{"compound": "Cl48 Gd1 Na1 Pb6 Th8", "space_group": "P-3", "method": "r²SCAN+rVV10", "remark": "the magnetic order is undecided", "largest atomic moment [μB]": 6.95, "magnetisation [T]": 0.04, "lead of parallel spins over the best other order [meV per magnetic atom]": 0.0}
{"compound": "Ba3 Bi3 Ca2", "space_group": "P6_3/mcm", "method": "r²SCAN+rVV10", "largest atomic moment [μB]": 0.07, "magnetisation [T]": 0.04, "size of the spin polarisation at Fermi level [%]": 19}
{"compound": "Al1 Ga6 O28 Si8 Tc1", "space_group": "P1", "method": "DFT (r2SCAN)", "remark": "the magnetic order is undecided", "largest atomic moment [μB]": 2.17, "magnetisation [T]": 0.10, "lead of parallel spins over the best other order [meV per magnetic atom]": 0.0}
{"compound": "Ba3Ir2O9", "space_group": "R-3c", "method": "DFT (r2SCAN)", "largest atomic moment [μB]": 0.95, "magnetisation [T]": 0.00, "lead of parallel spins over the best other order [meV per magnetic atom]": -80}